Calculated properties

* RhFe₂Ti (F4̄3m, #216): DFT-r2SCAN (remark: doubtful) density of states within about 0.2 eV of the Fermi energy 0.385 states/eV per atom, mean Fermi velocity ⟨v_F⟩ 3.304 10⁵ m/s, near-E_F spin polarization 14.44 %, largest atomic spin magnetic moment 3.079 μ_B